formula & system & theory & remark & result \\
\hline
Mn-doped 4H-SiC (P6₃mc, 1.56% of Si sites substituted, 7.6×10²⁰ cm⁻³) & periodic array of neutral dopants, site beside 4 C (quasi-cubic), at the undoped r2SCAN lattice, site symmetry 3m, no spin-orbit coupling & LAK on r²SCAN geometries & not checked against measurements; another form is close in energy, and other methods may prefer it & magnetic moment per impurity atom 3 Bohr magnetons; local magnetic moment of Mn 3.04 Bohr magnetons; contribution of Mn's neighbours to the magnetic moment -0.27 Bohr magnetons \\
α-Ga2O3 (R-3c) with Nb on 3.12% of the Ga sites (1.3×10²¹ cm⁻³) & periodic array of neutral dopants, at the undoped r2SCAN lattice, no spin-orbit coupling & HSE06 on r²SCAN geometries & not checked against measurements & magnetic moment per impurity atom 2 Bohr magnetons; local magnetic moment of Nb 1.52 Bohr magnetons; contribution of Nb's neighbours to the magnetic moment 0.04 Bohr magnetons \\
2H-MoTe2 (P63/mmc) with Sb on 1% of the Te sites (2.6×10²⁰ cm⁻³) & bulk layered crystal, periodic array of neutral dopants, at the undoped r2SCAN+rVV10 lattice, no spin-orbit coupling & LAK on r²SCAN+rVV10 geometries & not checked against measurements & magnetic moment per impurity atom 0.12 Bohr magnetons; local magnetic moment of Sb 0.01 Bohr magnetons; contribution of Sb's neighbours to the magnetic moment 0.06 Bohr magnetons \\
Ia-3 In2O3 containing 1.9×10²¹ Ce atoms/cm³ in place of 6.25% of the In atoms & periodic array of neutral dopants, site beside 6 O, at the undoped r2SCAN lattice, site symmetry 2, no spin-orbit coupling & LAK on r²SCAN geometries & not checked against measurements; another form is close in energy, and other methods may prefer it; dopant states pin the Fermi level, so the carrier count is an estimate & magnetic moment per impurity atom 0.70 Bohr magnetons; local magnetic moment of Ce 0.74 Bohr magnetons; contribution of Ce's neighbours to the magnetic moment -0.04 Bohr magnetons \\
germanium-doped AlAs (F-43m) with a dopant concentration of 3.4×10²⁰ atoms/cm³ (1.56% of the aluminum replaced) & periodic array of neutral dopants, at the undoped r2SCAN lattice, no spin-orbit coupling & TASK on r²SCAN geometries & not checked against measurements & magnetic moment per impurity atom 0.96 Bohr magnetons; local magnetic moment of Ge 0.20 Bohr magnetons; contribution of Ge's neighbours to the magnetic moment 0.26 Bohr magnetons \\
hafnium-doped GaAs (F-43m) with a dopant concentration of 6.9×10²⁰ atoms/cm³ (3.12% of the gallium replaced) & periodic array of neutral dopants, at the undoped r2SCAN lattice, no spin-orbit coupling & TASK on r²SCAN geometries & not checked against measurements & magnetic moment per impurity atom 1 Bohr magnetons; local magnetic moment of Hf 0.58 Bohr magnetons; contribution of Hf's neighbours to the magnetic moment -0.09 Bohr magnetons \\
oxygen-doped GaAlAs2 (P-4m2) containing 6.8×10²⁰ cm⁻³ of substitutional O_As (3.12% of that sublattice) & ordered alloy, periodic array of neutral dopants, at the undoped r2SCAN lattice, site symmetry m, no spin-orbit coupling & DFT-r2SCAN & not checked against measurements; another form is close in energy, and other methods may prefer it & magnetic moment per impurity atom 0.97 Bohr magnetons; local magnetic moment of O 0.05 Bohr magnetons; contribution of O's neighbours to the magnetic moment 0.25 Bohr magnetons \\
Pb-doped InGaZnO4 (R3m, 25% of Ga sites substituted, 3.1×10²¹ cm⁻³) & crystal with Ga and Zn in separate layers, periodic array of neutral dopants, at the undoped r2SCAN lattice, no spin-orbit coupling & LAK on r²SCAN geometries & not checked against measurements; its carriers are neither clearly free nor bound & magnetic moment per impurity atom 0.73 Bohr magnetons; local magnetic moment of Pb 0.23 Bohr magnetons; contribution of Pb's neighbours to the magnetic moment 0.43 Bohr magnetons \\
oxygen-doped BAs (F-43m) with a dopant concentration of 5.7×10²⁰ atoms/cm³ (1.56% of the arsenic replaced) & periodic array of neutral dopants, at the undoped r2SCAN lattice, site symmetry mm2, no spin-orbit coupling & TASK on r²SCAN geometries & not checked against measurements; another form is close in energy, and other methods may prefer it & magnetic moment per impurity atom 1 Bohr magnetons; local magnetic moment of O 0.02 Bohr magnetons; contribution of O's neighbours to the magnetic moment 0.45 Bohr magnetons \\
chlorine-doped 2H-WSe2 (P63/mmc) at a doping level of 6.7×10²⁰ atoms/cm³ (2.08% Se-site substitution) & bulk layered crystal, periodic array of neutral dopants, at the undoped r2SCAN+rVV10 lattice, no spin-orbit coupling & LAK on r²SCAN+rVV10 geometries & not checked against measurements & magnetic moment per impurity atom 0.23 Bohr magnetons; local magnetic moment of Cl 0.01 Bohr magnetons; contribution of Cl's neighbours to the magnetic moment 0.19 Bohr magnetons \\
cubic SiC (3C, F-43m) with 6.25% of the silicon atoms replaced by thallium (3.0×10²¹ cm⁻³) & periodic array of neutral dopants, at the undoped r2SCAN lattice, no spin-orbit coupling & LAK on r²SCAN geometries & not checked against measurements; its carriers are neither clearly free nor bound & magnetic moment per impurity atom 0.21 Bohr magnetons; local magnetic moment of Tl 0.02 Bohr magnetons; contribution of Tl's neighbours to the magnetic moment 0.07 Bohr magnetons \\
manganese-doped SiGe (F-43m) with a dopant concentration of 3.7×10²⁰ atoms/cm³ (1.56% of the germanium replaced) & ordered alloy, periodic array of neutral dopants, at the undoped r2SCAN lattice, no spin-orbit coupling & TASK on r²SCAN geometries & not checked against measurements; its carriers are neither clearly free nor bound & magnetic moment per impurity atom 3.08 Bohr magnetons; local magnetic moment of Mn 3.79 Bohr magnetons; contribution of Mn's neighbours to the magnetic moment -0.40 Bohr magnetons \\
hexagonal MoS2 (2H, P63/mmc) with 6.25% Sb occupancy of the S site (2.3×10²¹ Sb atoms/cm³) & bulk layered crystal, periodic array of neutral dopants, at the undoped r2SCAN+rVV10 lattice, no spin-orbit coupling & TASK on r²SCAN+rVV10 geometries & not checked against measurements; its carriers are neither clearly free nor bound & magnetic moment per impurity atom 0.77 Bohr magnetons; local magnetic moment of Sb 0.18 Bohr magnetons; contribution of Sb's neighbours to the magnetic moment 0.24 Bohr magnetons \\
rhenium-doped 2H-WSe2 (P63/mmc) at a doping level of 5.0×10²⁰ atoms/cm³ (3.12% W-site substitution) & bulk layered crystal, periodic array of neutral dopants, at the undoped r2SCAN+rVV10 lattice, site symmetry mm2, no spin-orbit coupling & LAK on r²SCAN+rVV10 geometries & not checked against measurements; another form is close in energy, and other methods may prefer it & magnetic moment per impurity atom 1 Bohr magnetons; local magnetic moment of Re 0.57 Bohr magnetons; contribution of Re's neighbours to the magnetic moment 0.06 Bohr magnetons \\
β-Ga2O3:Ti (C2/m, [Ti] = 6.3×10²⁰ cm⁻³, on 1.67% of Ga sites) & periodic array of neutral dopants, site beside 6 O, at the undoped r2SCAN lattice, no spin-orbit coupling & LAK on r²SCAN geometries & not checked against measurements; dopant states pin the Fermi level, so the carrier count is an estimate & magnetic moment per impurity atom 0.93 Bohr magnetons; local magnetic moment of Ti 0.81 Bohr magnetons; contribution of Ti's neighbours to the magnetic moment -0.03 Bohr magnetons \\
Pb-doped GaN (P63mc, 6.25% of Ga sites substituted, 2.7×10²¹ cm⁻³) & periodic array of neutral dopants, at the undoped r2SCAN lattice, no spin-orbit coupling & LAK on r²SCAN geometries & not checked against measurements; its carriers are neither clearly free nor bound & magnetic moment per impurity atom 0.89 Bohr magnetons; local magnetic moment of Pb 0.21 Bohr magnetons; contribution of Pb's neighbours to the magnetic moment 0.57 Bohr magnetons \\
P-3m1 HfS2 doped with 1.7×10^21 cm^-3 Ta on Hf sites (11.1% substitution) & bulk layered crystal, periodic array of neutral dopants, at the undoped r2SCAN+rVV10 lattice, no spin-orbit coupling & LAK on r²SCAN+rVV10 geometries & not checked against measurements & magnetic moment per impurity atom 0.99 Bohr magnetons; local magnetic moment of Ta 0.41 Bohr magnetons; contribution of Ta's neighbours to the magnetic moment 0.00 Bohr magnetons \\
AlAs (F-43m) with Ge on 3.12% of the Al sites (6.8×10²⁰ cm⁻³) & periodic array of neutral dopants, at the undoped r2SCAN lattice, no spin-orbit coupling & DFT-r2SCAN & not checked against measurements & magnetic moment per impurity atom 0.71 Bohr magnetons; local magnetic moment of Ge 0.11 Bohr magnetons; contribution of Ge's neighbours to the magnetic moment 0.18 Bohr magnetons \\
α-Ga2O3 (R-3c) with Mo on 1.56% of the Ga sites (6.5×10²⁰ cm⁻³) & periodic array of neutral dopants, at the undoped r2SCAN lattice, no spin-orbit coupling & TASK on r²SCAN geometries & not checked against measurements & magnetic moment per impurity atom 3 Bohr magnetons; local magnetic moment of Mo 2.61 Bohr magnetons; contribution of Mo's neighbours to the magnetic moment 0.00 Bohr magnetons \\
Mo-substituted Zn2SnO4 (P4122) (6.25% Sn-site substitution, [Mo] = 7.7×10²⁰ cm⁻³) & periodic array of neutral dopants, at the undoped r2SCAN lattice, no spin-orbit coupling & DFT-r2SCAN & not checked against measurements & magnetic moment per impurity atom 2 Bohr magnetons; local magnetic moment of Mo 1.68 Bohr magnetons; contribution of Mo's neighbours to the magnetic moment 0.08 Bohr magnetons \\
γ-InSe:Sn (R3m) with 6.25% of In replaced by Sn (1.1 × 10^21 cm^-3) & bulk layered crystal, periodic array of neutral dopants, site beside 3 Se and 1 In (in its layer's upper half, along z), at the undoped r2SCAN+rVV10 lattice, site symmetry 3m, no spin-orbit coupling & LAK on r²SCAN+rVV10 geometries & not checked against measurements; another form is close in energy, and other methods may prefer it; its carriers are neither clearly free nor bound & magnetic moment per impurity atom 0.60 Bohr magnetons; local magnetic moment of Sn 0.08 Bohr magnetons; contribution of Sn's neighbours to the magnetic moment 0.26 Bohr magnetons \\
4H-SiC (P63mc) with In on 0.781% of the C sites (3.8×10²⁰ cm⁻³) & periodic array of neutral dopants, site beside 4 Si (hexagonal), at the undoped r2SCAN lattice, site symmetry 3m, no spin-orbit coupling & DFT-r2SCAN & not checked against measurements; another form is close in energy, and other methods may prefer it & magnetic moment per impurity atom 0.99 Bohr magnetons; local magnetic moment of In 0.22 Bohr magnetons; contribution of In's neighbours to the magnetic moment 0.18 Bohr magnetons \\
magnesium-doped Si3Ge (P-4m2) containing 7.5×10²⁰ cm⁻³ of substitutional Mg_Ge (6.25% of that sublattice) & ordered alloy, periodic array of neutral dopants, at the undoped r2SCAN lattice, no spin-orbit coupling & HSE06 on r²SCAN geometries & not checked against measurements; unreliable, as the coarse k-mesh may polarize the carriers falsely; its carriers are neither clearly free nor bound & magnetic moment per impurity atom 1.03 Bohr magnetons; local magnetic moment of Mg 0.03 Bohr magnetons; contribution of Mg's neighbours to the magnetic moment 0.22 Bohr magnetons \\
Ti_Zn-doped Zn2SnO4 (P4122) at 12.5% site fraction, 3.1×10²¹ Ti/cm³ & periodic array of neutral dopants, site beside 6 O, at the undoped r2SCAN lattice, no spin-orbit coupling & TASK on r²SCAN geometries & not checked against measurements; dopant states pin the Fermi level, so the carrier count is an estimate & magnetic moment per impurity atom 1.28 Bohr magnetons; local magnetic moment of Ti 1.12 Bohr magnetons; contribution of Ti's neighbours to the magnetic moment -0.11 Bohr magnetons \\